First-principles data

hybrid DFT (HSE06) gives HP3-SiS$_{2}$ (110) (thickness t = 11.4 Å) a computed electronic band gap of 3.52 eV.
DFT (PBEsol) gives TiGe$_{3}$O$_{8}$ (space group P3m1) (remark: doubtful) a V/N of 21.7 A^3/atom.
DFT-LDA predicts that a 2D sheet of MnFeTe$_{2}$ (space group P-4m2) (1L) has a N(E) within ~0.2 eV of E$_{F}$ of 0.565 states/eV per atom, a near-E$_{F}$ spin polarization of 56.17 % and a maximum local spin moment of 2.420 μB.
MACE-MPA-0 (machine-learned potential) predicts that the (11-20) surface of HfMoN2 (space group P-6m2) (3.6 Å film) has a surface energy of 1.43 J/m^2.
WC gives an As$_{\mathrm{Ge}}$ center in 2H-Si$_{0.5}$Ge$_{0.5}$ (As doping level: 25%) a computed occupied-unoccupied gap of 0.000 eV.
DFT (PBE) gives In$_{2}$Al$_{2}$P$_{3}$As (space group Amm2) a cell length a of 4.090 Å, a unit-cell parameter b of 8.152 Å and a cell length c of 11.58 Å.
DFT (PBEsol) gives a V$_{\mathrm{Ge}}^{0}$ center (site 6 of 7) in ordered Ge$_{0.875}$Si$_{0.125}$ (space group Pmn2$_{1}$) (periodic cell with 32 atoms) a mean radial shift ⟨Δr⟩ of the defect's first neighbours (negative if inward) of -0.317 Å and a maximum atomic displacement in the host lattice of 0.409 Å.
DFT (r2SCAN) gives half-Heusler YPtBi (110) (thickness t = 4.8 Å) an EA of 3.38 eV.
PBE+D3(BJ) gives a 2D sheet of BiSb$_{3}$Te$_{6}$ (space group Cm) (1L) an EA of 4.22 eV.
DFT (PBEsol) predicts that the (001) surface of β-FeB (space group Pnma) (4.0 Å film) has a surface energy of 3.18 J/m^2.
DFT (r2SCAN) predicts that LaBi$_{2}$GaBr$_{3}$ (space group P4/mmm) has a N(E) within ~0.4 eV of E$_{F}$ of 0.409 states/eV per atom.
DFT-LDA predicts that a 2D sheet of Zn$_{3}$PbSi$_{2}$Cl$_{18}$ has an ionization potential of 7.67 eV.